Formula & Symmetry & Case & Theory & Remark & Result \\
\hline
wurtzite AlN & P63mc & interstitial N, charge 0, spin 1/2, about Cs symmetry, nucleus: N with 1 N at 1.36 Å and 3 Al at 1.84 to 2.23 Å, part of the defect, 1.36 Å from the atom with the most spin & DD-PBE0 on HSE06 geometries & - & ¹⁴N Fermi contact hyperfine constant 4.10 MHz; ¹⁴N dipolar HFCC A$_{dip}$ (A∥ = A$_{iso}$ + 2A_dip) 13.5 MHz; ¹⁴N nuclear quadrupole coupling constant -4.23 MHz; spin density integrated over the atom's Voronoi cell 0.217 electrons \\
β-N$_{4}$Si$_{3}$ & - & N vacancy next to B on the Si site, charge -1, spin 1/2, on the N site with 3 Si at a mean 1.73 Å, about Cs symmetry, nucleus: N with 3 Si at 1.73 to 1.74 Å, 4.3 Å from the atom with the most spin, mean of 2 alike & DD-PBE0 on HSE06 geometries & this charge is never the stable one & ¹⁴N Fermi contact hyperfine constant 4.07 MHz; ¹⁴N dipolar HFCC A$_{dip}$ (A∥ = A$_{iso}$ + 2A_dip) 0.18 MHz; ¹⁴N nuclear quadrupole coupling constant -2.35 MHz; spin density integrated over the atom's Voronoi cell 0.005 electrons \\
c-BN & - & C on the N site, charge 0, spin 1/2, about C3v symmetry, nucleus: N with 4 B at 1.53 to 1.58 Å, 2.62 Å from the atom with the most spin, mean of 3 alike & HSE06 hybrid DFT & - & ¹⁴N Fermi contact hyperfine constant 3.94 MHz; ¹⁴N dipolar HFCC A$_{dip}$ (A∥ = A$_{iso}$ + 2A_dip) 2.73 MHz; ¹⁴N nuclear quadrupole coupling constant 0.39 MHz; electric field gradient asymmetry parameter 0.59; spin density integrated over the atom's Voronoi cell 0.040 electrons; s-orbital spin population in the atom's PAW sphere 0.002 electrons \\
GaN & - & F interstitial next to a Ga vacancy, charge -1, spin 1/2, about C1 symmetry, nucleus: N with 3 Ga at 1.91 to 1.93 Å, with the most spin & HSE06 hybrid DFT & - & ¹⁴N Fermi contact hyperfine constant 37.0 MHz; ¹⁴N dipolar HFCC A$_{dip}$ (A∥ = A$_{iso}$ + 2A_dip) 39.4 MHz; ¹⁴N nuclear quadrupole coupling constant 4.09 MHz; electric field gradient asymmetry parameter 0.05; spin density integrated over the atom's Voronoi cell 0.850 electrons; s-orbital spin population in the atom's PAW sphere 0.024 electrons \\
sinoite (N$_{2}$OSi$_{2}$) & - & Zn on the Si site, charge -1, spin 1/2, about C1 symmetry, nucleus: N with 3 Si at 1.72 to 1.73 Å, 2.72 Å from the atom with the most spin & DD-PBE0 on HSE06 geometries & - & ¹⁴N Fermi contact hyperfine constant 2.57 MHz; ¹⁴N dipolar HFCC A$_{dip}$ (A∥ = A$_{iso}$ + 2A_dip) 2.43 MHz; ¹⁴N nuclear quadrupole coupling constant -1.96 MHz; spin density integrated over the atom's Voronoi cell 0.040 electrons \\
GaInO$_{4}$Zn & P2/m & Zn on the Ga site next to N on the O site, Ga and Zn ordered in rows, charge +3, spin 1/2, on the O site with 1 Ga and 3 In at a mean 2.15 Å, about C1 symmetry, nucleus: N with 2 O at 1.34 to 1.35 Å and 1 In at 2.28 Å, part of the defect and with the most spin & DD-PBE0 on HSE06 geometries & - & ¹⁴N Fermi contact hyperfine constant 41.8 MHz; ¹⁴N dipolar HFCC A$_{dip}$ (A∥ = A$_{iso}$ + 2A_dip) 38.5 MHz; ¹⁴N nuclear quadrupole coupling constant 4.79 MHz; spin density integrated over the atom's Voronoi cell 0.625 electrons \\